First-principles data

Formula  Case  Theory  Remark  Adsorption energy difference from the bare surface (positive if weaker) [eV]
MoCl5 adsorbed on Si-terminated tetragonal MoSi2(112) precovered with 3.2 N(CH3)2 per nm²  1.24 nm² cell  r2SCAN+rVV10//rev-vdW-DF2  the same calculation in rev-vdW-DF2 missed its lab check on clean surfaces; an adsorbed state may be short-lived  0.97